Computed values

Within G0W0+BSE, chalcopyrite MgN2Si (at 20 gigapascals) is found to have a 589 nm refractive index with excitonic contributions included of 2.076.
Within G0W0+BSE, trigonal AlCNSi (space group P3m1) is found to have a 589 nm refractive index with excitonic contributions included of 2.474.
Experiment gives unstrained SrO (Fm-3m) a refractive index of 1.802 (long-wavelength limit, n infinity). rock-salt SrO (space group Fm-3m) (+2.4% shear strain between [001] and [110]) was studied in HSE06+BSE, where its 589 nm refractive index with excitonic contributions included equals 2.083.
As measured, unstrained BN (cubic (zincblende), F-43m) has a refractive index of 2.117 (at 589 nm, 300 K). cubic BN ([110], [001] shear strain component = +1.5%) was studied in HSE06+BSE, where its 589 nm refractive index with excitonic contributions included equals 2.243.
Within HSE06+BSE, cubic Cl3MgTl (space group Pm-3m) is found to have a 589 nm refractive index with excitonic contributions included of 2.103.
Experiment gives YAlO3 (perovskite) a refractive index of 1.94 (emission peak 347 nm). Within HSE06+BSE, YAlO3 (space group P21/m) is found to have a 589 nm refractive index with excitonic contributions included of 1.839.
Within HSE06+BSE, BeZnTe2 (space group R3m) is found to have a 589 nm refractive index with excitonic contributions included of 3.168.
tetragonal CGa2O (space group I-42d) (lattice fixed to that of Al2CO) was studied in HSE06+BSE, where its 589 nm refractive index with excitonic contributions included equals 2.523.
Within HSE06+BSE, orthorhombic AlRbS2 (space group Ama2) is found to have a 589 nm refractive index with excitonic contributions included of 1.992.
Within HSE06+BSE, orthorhombic perovskite GaLaO3 is found to have a 589 nm refractive index with excitonic contributions included of 2.165.
Within HSE06+BSE, monoclinic ordered Ga0.25Al0.75N (space group C2/m) (at 8 gigapascals) is found to have a 589 nm refractive index with excitonic contributions included of 2.363.
Within HSE06+BSE, orthorhombic BrFGe (space group Pmn21) is found to have a 589 nm refractive index with excitonic contributions included of 2.396.
tetragonal ordered Mg0.5Zn0.5O (space group P4/mmm) (uniaxial strain ε = -3% along [110]) was studied in HSE06+BSE, where its 589 nm refractive index with excitonic contributions included equals 2.025.
trigonal Ba2S3Sr (space group P-3m1) was studied in HSE06+BSE, where its 589 nm refractive index with excitonic contributions included equals 2.425.
Cd2HfO4 (space group C2/m) was studied in HSE06+BSE, where its 589 nm refractive index with excitonic contributions included equals 2.227.
Within HSE06+BSE, Sr4SiGeO8 (space group F222) (+2.25% shear strain between [100] and [001]) is found to have a 589 nm refractive index with excitonic contributions included of 1.804.
Within HSE06+BSE, monoclinic Li2O4Rb2Th (space group C2/m) ((010) biaxial strain, ε = +1.5%) is found to have a 589 nm refractive index with excitonic contributions included of 1.911.
Within HSE06+BSE, monoclinic GeN2OSi (space group Cc) is found to have a 589 nm refractive index with excitonic contributions included of 1.952.
Within HSE06+BSE, rhombohedral Lu2MgO6Sn (space group R-3) (lattice fixed to that of MgLa2SnO6) is found to have a 589 nm refractive index with excitonic contributions included of 2.068.
monoclinic AsN6PZn4 (space group Cm) was studied in HSE06+BSE, where its 589 nm refractive index with excitonic contributions included equals 2.379.
Measurements on SiC (P63mc) find a refractive index of 2.6686 (2H, at 500 nm). 2H-SiC (space group P63mc) was studied in HSE06+BSE, where its 589 nm refractive index with excitonic contributions included equals 2.731.
Lu2Zr2O7 (space group Fd-3m) (on the lattice of La2Zr2O7) was studied in HSE06+BSE, where its 589 nm refractive index with excitonic contributions included equals 2.105.
rhombohedral Al2B3N5 (space group R3m) ((0001) biaxial strain, ε = -2.25%) was studied in HSE06+BSE, where its 589 nm refractive index with excitonic contributions included equals 2.135.
When Br2Cd (R-3m) is measured, the refractive index is 1.866 (at 589 nm, least principal value). trigonal Br2Cd (space group P3m1) was studied in HSE06+BSE, where its 589 nm refractive index with excitonic contributions included equals 2.228.